1. CaF2-type nickel disilicide, O_{i} center, at the global minimum of its migration energy profile: r2SCAN (remark: not checked against measurements) Ω_rel 11.7 Å^3
2. amorphous Ga-Zn mixed oxide with a molar Ga-to-Zn ratio of 1:2, O atom (neighbours Ga at 1.83 Å (which has 3 O), Ga at 1.85 Å (4 O), Zn at 1.92 Å (4 O); 2.79 Å from the defect) at an O vacancy (charge +1; the missing O was bonded to 1 Ga and 3 Zn; nearest metals Ga at 1.6 Å, Zn at 2.0 Å, Zn at 2.2 Å, Zn at 2.3 Å and Zn at 3.2 Å): LAK on r2SCAN geometries (remark: not checked against measurements; a learned potential made the glass; this form is never the stable one in HSE06) ¹⁷O a_iso -65.2 MHz, ¹⁷O HFC tensor principal value of least magnitude -57.2 MHz, ¹⁷O HFC tensor principal value of intermediate magnitude -57.3 MHz, principal ¹⁷O HFCC (largest in magnitude) -81.1 MHz
3. baddeleyite-type hafnium dioxide, As_{O} center, O sublattice position coordinated by 3 Hf atoms, mean separation 2.08 Å, total spin magnetization 1 μB (charge state +2), 0 μB (charge state +1), metastable state of the +1 defect: r2SCAN + one-dimensional multiphonon theory with HSE06 coupling (remark: it has rearranged away from the named sites; one charge is never the lowest (negative U); other routes probably dominate; such values missed their lab check badly, and real capture can be far faster) electron trapping cross-section at 300 K, direct multiphonon mechanism, trap charge +2 before capture 3.6e-21 cm²
4. gas-phase reaction SnMe3(NEtMe) → SnHMe3 + MeN=CHMe: CCSD(T)//PBE0-D3(BJ) (remark: not checked against measurements) heat of reaction at 298 K (ΔH, negative if exothermic) 73.8 kJ mol⁻¹
5. indium gallium zinc oxide (ZnInGaO4) (space group R3m), Li_{Ga} center: HSE06 (remark: the host's gap may be too narrow) (2-/-) level relative to the valence band maximum 1.61 eV, (2-/-) level's depth below the conduction band minimum 1.45 eV
6. amorphous In-Ga-Zn oxide (In:Ga:Zn = 10:1:1), O atom (neighbours Zn at 1.99 Å (which has 4 O), In at 2.17 Å (5 O), In at 2.28 Å (6 O), In at 2.38 Å (6 O); 2.6 Å from the defect) at an O vacancy (charge +2; the missing O was bonded to 3 In; nearest metals In at 2.4 Å, In at 2.6 Å, In at 2.9 Å, In at 2.9 Å and Zn at 3.2 Å): r2SCAN (remark: not checked against measurements; a learned potential made the glass; without the cell's charged background, about 0.2 eV higher per unit of positive charge; with the core hole its sign may differ) initial-state ΔBE(O 1s) vs. the O mean in the defect-free film 0.72 eV, initial-state chemical shift of the O 1s XPS binding energy from the same atom's defect-free value 1.05 eV
7. Zn at the Σ11 (113)[1-10] symmetric tilt grain boundary in fcc Rh, substituting for Rh, 8.35 solute atoms per nm²: r2SCAN nearest-neighbor Zn-Rh distance (shortest) 2.51 Å, shortest Zn–Zn interatomic distance 2.69 Å, Bader charge qB of the Zn impurity 0.44 e, additional expansion perpendicular to the boundary plane vs. the clean boundary -0.04 Å
8. beta-Si3N4 (space group P63/m), P on Si's site next to a vacancy of N, charge -1, spin 1/2, on the N site with 3 Si at a mean 1.74 Å, about C1 symmetry, nucleus: Si with 3 N at 1.80 to 1.81 Å, 2.69 Å from the atom with the most spin: HSE06 (remark: this charge is never the stable one) N↑ − N↓ in the atom's Voronoi cell 0.200 electrons, l = 0 projected spin population in the atom's PAW sphere 0.045 electrons, p-projected spin magnetization within the atom's PAW sphere 0.052 electrons, integrated d spin density inside the atomic PAW sphere 0.010 electrons
9. bare (100) face of TiN, C atom (in C5H2F5O2; bonded to 3 F and C) of reacted hexafluoroacetylacetone (enol) (split into C5H2F5O2 (on Ti) and F (on Ti)), at a coverage of 0.86/nm²: PBEsol ΔSCF on r2SCAN+rVV10 geometries (remark: not checked against measurements; other products may be lower) core-level C 1s binding-energy shift (relative to C bonded to 3 F and C in gaseous Hhfac, 1.32, 1.34, 1.35 and 1.54 Å from its heavy neighbours, after adding the adsorbate-free surface's work function) -3.74 eV
10. In3AlAs4 (space group P-43m), Mo_{In} center, ordered alloy: r2SCAN+rVV10 with HSE06 band edges (remark: spin-orbit coupling matters here, and is left out; less sure for a partly filled d or f shell) (0/+) level relative to the valence band maximum 0.96 eV, (0/+) level's depth below the conduction band minimum 0.08 eV
11. AlN(0001), with OH on three in four of the top Al atoms and H2O on the rest, surface O atom (bonded to H and Al, and to Hf of the adsorbate; donating an H bond to O; level with the adsorbate-free surface's top heavy atom; one of 3 alike) beside reacted HfCl4 (split into Cl3Hf (on O) and Cl (with no bond to the surface)), coverage 1.00 per nm²: HSE06 ΔSCF on r2SCAN+rVV10 geometries (remark: its lab check passed, but had no case like this; the slab has an unscreened polarization field; the surface is metastable, as it has a lower form; the slab's own field lowers the top's lines by roughly 0.55 eV against the substrate's; other products may be lower) oxygen 1s ionisation energy referred to the adsorbate-free surface's vacuum level after calibration against a single measured line 536.69 eV
12. the aqueous reaction HF + Si(OSiH3)3(NHSiH3) → SiF(OSiH3)3 + SiH3(NH2), undissociated molecules at 1 mol/L in pure water, no explicit solvent: DLPNO-CCSD(T)/CBS//B3LYP-D4 plus ωB97M-V/SMD solvation (remark: checked against only a few measurements; the continuum hydrates HF too weakly) ΔG at 25 °C -68.1 kJ mol⁻¹